DFT results

- VCrMnGe (space group F-43m), neutral vanadium-on-manganese antisite defect, 32-site supercell, all Δμ = 0 relative to the elemental phases: r²SCAN (remark: doubtful) ΔE_f -0.29 eV